Calculated properties

Compound	System	Functional	Remark	Energy relative to the favored configuration with site symmetry 1 [eV]	Mean radius R_1 of the first coordination shell of Se [angstrom]	Shortest Se nearest-neighbor distance [angstrom]	Largest first-shell Se–neighbor separation [angstrom]	Se off-center displacement [angstrom]
selenium-doped In2O3 (Ia-3) containing 9.5×10²⁰ cm⁻³ of substitutional Se_In (3.12% of that sublattice)	periodic array of neutral dopants, site beside 6 O, at the undoped r2SCAN lattice, lowest competing form, site symmetry 2	r2SCAN meta-GGA	not checked against measurements	0.26	2.129	1.816	2.356	0.14